Computed values

| Formula | Space group | Case | Method | Remark | Result |
|---|---|---|---|---|---|
| zinc-blende gallium monoarsenide | - | neutral Ga_i, 32-atom cell | DFT-PBEsol | - | computed gap between filled and empty levels 0.000 eV |
| cubic Ga8PN7 | Fm-3m | - | MACE-MPA-0 (machine-learned potential) | - | bulk modulus 176 GPa |
| TiNbB2 | Amm2 | (010) surface, 8.2 Å film | DFT-PBE | - | density of states within about 0.2 eV of the Fermi level 0.734 states/eV per atom |
| cubic Cu4Br3Cl | P-43m | - | DFT-r2SCAN | - | birefringence (extraordinary less ordinary index) 0.000 |
| orthorhombic ScNb2VB4 | Amm2 | - | DFT-r2SCAN | - | density of states within about 0.2 eV of the Fermi level 0.440 states/eV per atom |
| monoclinic Al4BP5 | Cm | - | DFT-PBE | - | volume 19 Å³ per atom |
| monoclinic SnPtSe4 | C2/m | atomically thin sheet, 2 layers | PBE+D3(BJ) | - | cleavage energy 0.4 J/m² |
| tetragonal hafnium titanate | I4_1/a | - | DFT-PBEsol | - | volume 10 Å³ per atom |
| B2 iron monoaluminide | - | Zn_Al, 1 in 16 | DFT-PBE | - | substitution energy 1.1 eV |
| Mg2SiSe6S | R3 | sheet, 2 layers | DFT-HSE06 | doubtful: the step to a band edge, which was taken from another method's bands, may not hold here | electron affinity 4.6 eV |
| half-Heusler ScPdSb | - | - | PW91 | doubtful: the gap is so narrow that the bands may be inverted | hole mass (harmonic mean over directions) 0.296 m_e |
| orthorhombic In8Sb7As | Fmm2 | - | DFT-PBEsol | - | lattice constant a 9.150 Å; lattice constant b 18.29 Å; lattice constant c 12.93 Å; density 5.667 g/cm³; mean distance to the nearest neighbour 2.766 Å; mean distance from In to its 4 nearest neighbours 2.801 Å |